{"compound": "ZrO2", "space_group": "P42/nmc", "method": "PBE", "remark": "doubtful: it includes the strain energy of another functional's geometry", "formation energy [eV per atom]": -3.4, "experiment": "ZrO2 (monoclinic, P21/c): formation enthalpy -258.5 kcal/mol (298 K)"}